Computed values

According to rev-vdW-DF2, H2 adsorbed on Ru(0001) precovered with 1.3 dmpd per nm² (1.59 nm² cell, dmpd: 2,4-dimethylpentadienyl) has a net Bader charge on the adsorbate of -0.10 e, a work function change on adsorption of -0.06 eV and a highest harmonic wavenumber of the adsorbate of 2060 cm-1.

According to rev-vdW-DF2, Mo(NO)* on Mo(111) (remark: some starts fell apart, so it may be short-lived) has a net Bader charge on the adsorbate of -0.82 e, a work function change on adsorption (one adsorbate per 1.2 nm²) of 0.31 eV and a highest harmonic wavenumber of the adsorbate of 888 cm-1.